MgPb (Pmma), (100) surface, 8.0 Å film; DFT-PBE (remark: doubtful: it includes the strain energy of another functional's geometry); surface energy: 0.4 J/m²
AlCu (R3̄m, No. 166), (101̄0) slab, 6.4 Å thick; DFT (LDA) (remark: doubtful: it includes the strain energy of another functional's geometry); surface energy: 1.2 J/m²
ordered Ge₀.₈₇₅Si₀.₁₂₅ (R3, No. 146), neutral Si vacancy defect, simulation box of 32 atoms; DFT-PBEsol (remark: doubtful); density of states within about 0.4 eV of the Fermi level: 0.215 states/eV per atom
AlB2-type zirconium diboride (P6/mmm, No. 191), (112̄0) slab, 9.4 Å thick; DFT-PBE; work function: 3.9 eV [observed: ZrB2 (P6/mmm): work function 3.67 eV (extrapolated to 0 K; increases linearly with temperature, thermionic emission)]
LuScSi₂O₇ (C2, No. 5); DFT-r2SCAN; lattice constant a: 6.642 Å; lattice constant b: 8.640 Å; lattice constant c: 4.694 Å
Li2PdP2O7 (Imma), F substituting for O (site 2 of 3), 1 in 14; DFT-PBE; lattice constant a: 6.447 Å; lattice constant b: 13.22 Å; lattice constant c: 7.641 Å; mean distance from the doped site to its 2 nearest neighbours: 1.854 Å; change in volume per atom: 3.868 %
BiSbTe₃ (R3m, No. 160), 2D sheet, 1 layer thick; r2SCAN+rVV10 (remark: doubtful); electron affinity: 4.2 eV
D022 titanium trialuminide; MEAM (force field) (remark: doubtful: it relaxed to a cell whose proportions differ from the given one's by over 8%); volume: 16 Å³ per atom
Pb₃HgSeTe₃ (Amm2, No. 38), (010) slab, 18.2 Å thick; DFT-PBEsol; surface energy: 0.4 J/m²
B₆N₃As₂P (Cm, No. 8); DFT-PBEsol; density of states within about 0.4 eV of the Fermi level: 0.032 states/eV per atom
ordered Zr₀.₅Ti₀.₅NbB₄ (Cmmm, No. 65); revTPSS; density of states within about 0.4 eV of the Fermi level: 0.257 states/eV per atom
inverse spinel magnesium orthotitanate (Imma, No. 74); DFT-PBEsol; theoretical widest gap near the Fermi level: 2.632 eV; theoretical gap between filled and empty levels: 2.632 eV